Calculated properties

Task: estimate the r2SCAN+rVV10 result for the band of the antisymmetric Si-O stretch of O bonded to two Si (one mode per cell) at the reacting site after the step O-H* + SiH3(NiPr2) → O-SiH3* + HNiPr2 on α-cristobalite SiO2(101) with a single-silanol density of 4.9 nm⁻² (cell area 1.6 nm²) (remark: not checked against measurements; the product may have lower forms).
Answer: infrared intensity (per cell, field normal to the surface) 240 km/mol